First-principles data

When the gas-phase dissociative ionization e⁻ + SiH3Me → SiH2Me⁺ + H + 2 e⁻ is calculated with PBE0-D3(BJ)//ωB97X-D3(BJ) (remark: not checked against measurements), the thermochemical reaction threshold ΔE(0 K) is 11.16 eV.
We ran ωB97M-V/SMD//B3LYP-D4 on aqueous-phase Si–Cl bond cleavage by H2O in a SiH(SiH₃)₂–Cl cluster representing silicon after halogen etching (3 additional explicit water molecules, pure water, associative mechanism) (remark: this method missed its lab check; rough, as its top isn't a saddle) and found that its ΔE‡_elec(gas) contribution to ΔG‡ (25 °C) is 16.8 kJ/mol, its ΔΔG‡_solv (continuum model, 25 °C) is -32.4 kJ/mol, its zero-point component ΔE_ZPE of the Gibbs activation energy at 25 °C is 3.5 kJ/mol, its thermal enthalpy contribution to ΔG‡ at 25 °C is 3.7 kJ/mol and its activation entropy term −TΔS‡ at 25 °C is 35.8 kJ/mol.
We ran r2SCAN+rVV10//rev-vdW-DF2 on P2* on Ru(101̄5) (remark: the same calculation in rev-vdW-DF2 missed its lab check; some starts fell apart, so it may be short-lived) and found that its formation energy with PH₃(g) and H₂(g) as reference states is -4.43 eV.
When an O atom (of a hydroxyl; neighbours In at 2.26 Å (which has 6 O), In at 2.28 Å (5 O), In at 2.33 Å (6 O); H at 0.980 Å; 0.98 Å from the defect) at interstitial H (charge +1; as a hydroxyl; nearest metals In at 2.7 Å, In at 2.7 Å, Ga at 2.8 Å, In at 2.8 Å and In at 2.9 Å) in amorphous oxide of In and Ga in the atomic ratio 1:1 is calculated with r2SCAN meta-GGA (remark: not checked against measurements; a learned potential made the glass; includes a lasting rearrangement of the glass; without the cell's charged background, about 0.2 eV higher per unit of positive charge; with the core hole its sign may differ), the initial-state O 1s core-level binding energy shift relative to the O average in the defect-free film is 0.88 eV and the initial-state O 1s core-level shift (CLS) from the same atom's binding energy in the pristine structure is 1.35 eV.
We ran rev-vdW-DF2 on the band of the antisymmetric deformation of CH3 bonded to O (mixed with the umbrella of CH3 bonded to O; 16 modes per cell) on α-cristobalite SiO2(101) with 4.9 OCH3 per nm² (1.6 nm² cell) (remark: not checked against measurements) and found that its absolute IR intensity A per cell (E-field perpendicular to the surface) is 29 km/mol.
We ran r2SCAN molecular dynamics on the recoil ejection of Si(NH2) from the surface of Si(100)-(2×1), with one NH2 and one H on each dimer, and every NH2 on the same side of the row (Si(NH₂) with 3 Si-Si bonds to the surface given 8.5 eV of translational energy straight out along the normal, its Si starting 2.25 Å under the highest atom, single run in a 1.18 nm² cell at 0 K) and found that its strongest force attracting the Si(NH₂) species back towards the surface is 4.61 eV/Å, its upward displacement of the Si(NH₂) at maximum restoring force is 1.14 angstrom, its off-normal angle of the Si(NH₂) trajectory as it gets clear of the surface is 50 degrees, its translational kinetic energy of Si(NH₂) parallel to the surface at the moment of escape is 0.56 eV, its internal kinetic energy of Si(NH₂) at the moment of escape is 0.17 eV and its instantaneous kinetic energy of the substrate atoms as the Si(NH₂) breaks clear is 0.66 eV.
We ran optB88-vdW//rev-vdW-DF2 on the reaction Ta(N(CH3)2)2* + H* → Ta(N(CH3)2)* + HN(CH3)2* on N-terminated ε-TaN(10-11) (remark: this method puts whole depositions too far uphill) and found that its energy of reaction with all species adsorbed separately is 1.03 eV.
When the reaction [C2H3O2]* + Ru(tmm)(CO)3 → [C2H3O2]Ru(tmm)(CO)2* + CO (Ru(tmm)(CO)3 = tricarbonyl(trimethylenemethane)ruthenium) at a full inhibitor layer of acetic acid (bound by AcOH + OH* → C2H3O2* + H2O; 4.1 per nm²) on amorphous TiO2 with 4.1 OH per nm² (1.46 nm² cell, gas at 10 Pa) is calculated with transition-state theory on ωB97M-V//r2SCAN+rVV10 (remark: not checked against measurements; an unconfirmed saddle; its electronic state is in doubt; one patch of a glass that a learned potential made; with estimated vibrations), the log10 of the net rate per site in s⁻¹ at 150 °C, for this reaction in the absence of competing ones is -12.9, the log10 of the net rate per site in s⁻¹ at 250 °C, for this reaction in the absence of competing ones is -10.6 and the log10 of the net rate per site in s⁻¹ at 350 °C, for this reaction in the absence of competing ones is -9.0.
We ran r2SCAN (VASP) on Te on Au's site at the intrinsic stacking fault on (111) in Au (space group Fm-3m) and found that its relaxation volume far from the fault is 9.4 Å3.
When Nb on Al's site at the antiphase boundary on (110) in NiAl (space group Pm-3m) (with a shift of 1/2[1-11], after sliding sideways from the ideal structure) is calculated with RPBE on r2SCAN geometries (remark: not checked against measurements), the ΔE_seg (site adjacent to the fault plane, nearest position, negative = segregation favored) is -0.234 eV.
We ran optB88-vdW//rev-vdW-DF2 on MoO2Cl2 adsorbed on Mo(321) (remark: the same calculation in rev-vdW-DF2 missed its lab check on binding energies; some starts fell apart, so it may be short-lived) and found that its G_ads (harmonic), 10 Pa, 200 °C is -4.66 eV, its G_ads (harmonic), 10 Pa, 300 °C is -4.37 eV and its G_ads (harmonic), 10 Pa, 400 °C is -4.09 eV.
We ran r2SCAN+rVV10 on adsorbed CF₄ on clean TiN(100) (coverage 0.86 × 10¹⁴ cm⁻², molecular state) (remark: the program warned about an electronic state) and found that its shortest bond from adsorbate F to surface Ti is 2.75 angstrom and its largest change in C–F bond distance upon adsorption is 0.008 angstrom.
When a neutral Sn atom on Si's site in clean Si(001)-2×1 terminated by a monolayer of Sb (cell cross-section 2.36 nm² parallel to the surface) is calculated with r2SCAN+rVV10, the average bond distance ⟨r⟩ to the surrounding host atoms for Sn in the second atomic plane is 2.67 angstrom, the mean length of the Sn atom's bonds to the host (in the third atomic layer (between the dimer rows)) is 2.56 Å, the mean length of the Sn atom's bonds to the host (in the fourth atomic layer (between the dimer rows)) is 2.55 Å, the mean length of the Sn atom's bonds to the host (in the fourth atomic layer (under a dimer row)) is 2.51 Å, the average bond length between a Sn atom in the sixth atomic layer and its host neighbors is 2.53 angstrom and the mean length of the Sn atom's bonds to the host (in the ninth atomic layer) is 2.53 Å.
We ran r2SCAN on HSE06 geometries on a missing gallium atom complexed with silicon at the gallium position in gallium(III) nitride (charge -1, spin 1/2, about C1 symmetry, nucleus: Ga with 4 N at 1.92 to 1.96 Å, 1.92 Å from the atom with the most spin, the lower in isotropic coupling's size of 2 such) (remark: the isotropic part lacks core polarization; in a test radical the isotropic part was over 25% off the all-electron value) and found that its ⁶⁹Ga isotropic hyperfine coupling is -102 MHz and its dipolar hyperfine coupling T(⁶⁹Ga) (A∥ = A_iso + 2T) is 1.10 MHz.
When the reaction N-H* + Ru(tmm)(CO)3 → N-Ru(CO)3(tmm·H)* (Ru(tmm)(CO)3 = tricarbonyl(trimethylenemethane)ruthenium) at a full inhibitor layer of butanal (bound by butanal → C4H8O*; 0.9 per nm²) on a-Si₃N₄ with an areal density of 4.3 per nm² for NH₂ and 4.3 per nm² for NH (cell footprint 1.16 nm²) is calculated with optB88-vdW//r2SCAN+rVV10 (remark: not checked against measurements; its edge-sharing tetrahedra may be unusually reactive; one patch of a glass that a learned potential made; the slab has a lower form), the energy change of reaction from isolated reactants to adsorbed products is -0.51 eV.
When a zinc divacancy in IGZO (space group P2/m) (cation-ordered structure, lowest-energy configuration for each charge state) is calculated with DD-r2SCAN (remark: the pair may not be bound; not checked against measurements), the (-/3-) charge transition level above the VBM is 2.41 eV, the pressure derivative of the (-1/-3) level position above the valence-band maximum is -2 meV/GPa and the pressure coefficient of the energy separation from the (-1/-3) level up to the CBM is 25 meV/GPa.